First-principles data

Mg2ZnO3 (P-3m1), +0.8% uniaxial strain along [1-100] | LDA | conduction-band effective mass: 0.30 m_e
germanium diselenide (P3_221) | MACE-MPA-0 (machine-learned potential) | atomic volume: 27.4 Å^3/atom
Ge5SiN8 (R-3m) | GGA-PBE (remark: doubtful: it includes the strain energy of another functional's geometry) | ΔE_f: -0.08 eV/atom
WSb2 (Pnnm) | PET-OMat-S (machine-learned potential) | atomic volume: 23.6 Å^3/atom